1. Lu5TiZn6 [Immm]: MACE-MPA-0 (machine-learned potential) volume 20.2 Å³/atom
2. Pb4GeSi7 [P3m1], on the lattice of Sn4GeSi7: r2SCAN meta-GGA mean distance to the nearest neighbour 2.463 Å, mean distance from the Pb site to its 4 nearest neighbours 2.684 Å
3. CuAu2Sn4 [C2/m]: MACE-MPA-0 (machine-learned potential) lowest optical phonon at the zone centre (negative if imaginary) 32.76 cm⁻¹
4. Pt2CoAl3 [P4/mmm]: DFT (PBEsol) formation energy -0.83 eV/atom
5. BaAgCuSe2 [Cmme]: DFT-LDA (remark: doubtful: it includes the strain energy of another functional's geometry) formation energy -0.81 eV/atom
6. inverse spinel dimagnesium titanate [Imma], (001) plane strained biaxially by -1.5%: DFT (PBEsol) energy relative to the unstrained cell 3.437 meV/atom, mean in-plane stress, positive in tension -3.300 GPa
7. Y6OsO12 [R-3]: HSE06 hybrid DFT magnetic moment 0.11 μB/atom
8. WMoIr2Co4 [Amm2], (001) plane strained biaxially by -0.5%: MACE-MPA-0 (machine-learned potential) energy relative to the unstrained cell 1.173 meV/atom, mean in-plane stress, positive in tension -2.967 GPa
9. C2Cl16Si6 [P-1]: r2SCAN+D3(BJ) calculated band gap 5.00 eV
10. TaRhCoCu [F-43m]: HSE06 hybrid DFT density of states within about 0.2 eV of the Fermi level 0.155 states/eV per atom, mean Fermi velocity 5.067 10⁵ m/s
11. CB4Cl6O [R3m], at p = 1 GPa: G0W0+BSE binding energy of the lowest direct exciton 2.206 eV, energy of the lowest bright exciton 5.004 eV, refractive index at 589 nm with excitons 1.760
12. NiSiP2 [Ima2]: DFT (PBEsol) volume 16.6 Å³/atom